Simulation summary

* Ag3IBr3Cl (Aem2, #39): r2SCAN+rVV10 volume 27 Å³/atom
* BiBaRa (Imm2, #44): r2SCAN+rVV10 volume 47 Å³/atom
* NaLiTl (Cmcm): r²SCAN volume 24 Å³/atom
* Ga5Sc3O12 (Ia-3d, #230): r²SCAN volume 11 Å³/atom